Simulation summary

When an ordered monolayer of the alcohol C4H10O (R-OH → RO* + ½ H2, R = butyl) on pristine W(110) (grafting density 4.72 molecules/nm², 1 per simulation cell) is calculated with optB88-vdW on rev-vdW-DF2 geometries (remark: not checked against measurements), the energy change per molecule on reaction of the gas with the uncoated surface (negative if energy is released) is -1.86 eV. We ran BEEF-vdW on rev-vdW-DF2 geometries on an ordered monolayer of the alcohol C18H38O (R-OH → RO* + ½ H2, R = octadecyl) on pristine Mo(110) (grafting density 4.77 molecules/nm², 1 per simulation cell) (remark: not checked against measurements) and found that its energy change per molecule on reaction of the gas with the uncoated surface (negative if energy is released) is -2.53 eV and its WF of the uncoated surface is 4.79 eV.